Calculated properties

At the DFT-HSE06 level, the (100) surface of Zr2BN (space group Cmcm) (8.3 Å film) shows a calculated band gap of 0.0 eV.
According to DFT-PBEsol, a (0001) film of Ru3Nb (thickness ~9 Å, Co replacing the outermost Ru atoms) (remark: doubtful) has a density of states within about 0.2 eV of the Fermi level of 1.226 states/eV per atom.
According to DFT (LDA), a neutral Cl vacancy in Cs2RuCl2Br4 (space group I4/mmm) (36-atom cell) (remark: doubtful: the moment doesn't fit the electron count, so bands are partly filled on this k-mesh) has a net spin moment of the cell of 5.361 μB and a largest spin moment on one atom of 1.308 μB.
According to DFT-r2SCAN, a (110)-oriented Pt3Fe2Mo surface (space group P4/mmm) (film thickness 3.8 Å) has a work function of 4.9 eV.
At the DFT-r2SCAN level, vanadium replacing zirconium in AgPdZr (space group P4/nmm) (site fraction 1/8) shows a substitution energy of 1.1 eV.
According to MS-B86bl, Se substituting for P (next to 3 Fe and 6 Ti) in TiFeP (space group P-62m) (1 in 9) (remark: doubtful: it includes the strain energy of another functional's geometry) has a substitution energy of 1.6 eV.
At the SCAN+rVV10 level, WPdSi (space group Pnma) (remark: doubtful: it relaxed to a cell whose proportions differ from the given one's by over 8%) shows a volume of 14 Å³ per atom.
According to rVV10, a neutral H interstitial in Hf4TaSe10 (space group C2/m) (30-atom cell) has a density of states within about 0.4 eV of the Fermi level of 0.224 states/eV per atom.
According to vdW-DF-C09, Nb2Zr3N5 (space group C2/m) has a density of states within about 0.2 eV of the Fermi level of 0.320 states/eV per atom.
At the HSEsol level, AgNa2Cl3 (space group Immm) shows a calculated band gap of 3.8 eV.
At the optB86b-vdW level, Al2Ni2PtRu (space group P4mm) (remark: doubtful: it includes the strain energy of another functional's geometry) shows an energy of formation of -0.4 eV per atom.
At the DFT-HSE06 level, C substituting for N (next to 4 Al) in WMoAl2N4 (space group P3m1) (1 in 16) shows a calculated gap between filled and empty levels of 0.000 eV.